PrRh6Ge4 (space group P-6m2) was studied in r2SCAN, where its electrons per atom (filled shells, Pr 5d) equals 2.2, its band centre from the Fermi level (filled shells, Pr 5d) equals -2.88 eV, its electrons per atom (filled shells, Rh 4d) equals 8.4, its band centre from the Fermi level (filled shells, Rh 4d) equals -2.64 eV, its electrons per atom (filled shells, Ge 4s) equals 1.3 and its band centre from the Fermi level (filled shells, Ge 4s) equals -9.42 eV.

Within r2SCAN, Ni5Cu (space group Cmmm) is found to have an electrons per atom (filled shells, Ni 3d) of 8.8, a band centre from the Fermi level (filled shells, Ni 3d) of -2.18 eV, an electrons per atom (filled shells, Cu 3d) of 9.7 and a band centre from the Fermi level (filled shells, Cu 3d) of -3.11 eV.